Simulation summary

| Formula | System | Functional | Remark | Resonant phonon-scattering frequency [THz] |
|---|---|---|---|---|
| 4H-carborundum | substitutional vanadium impurity at the silicon site, -1 charge state with 2 unpaired electrons, at the Si k site of the 4H polytype | r2SCAN + T-matrix | not checked against measurements; the defect's scattering is probably a little low; a weak resonance can come from the cell's size; leaves out scattering by the defect's spin or reorientation | 5.2 |